{"formula": "fluorinated monoclinic HfO2(001), with 7.6 bridging F per nm²", "case": "surface Hf atom (bonded to 4 O and 2 F, and to Cl of the adsorbate; 1.0 Å below the adsorbate-free surface's top heavy atom) beside intact adsorbed TiCl4, coverage 0.95 per nm²", "xc": "r2SCAN on r2SCAN+rVV10 geometries", "remark": "one of several forms of this termination; the surface is metastable, as it has a lower form", "ground-state q_Bader(Hf) [e]": 2.65, "net Bader charge of the core-ionized hafnium atom, core-hole charge included [e]": 2.80}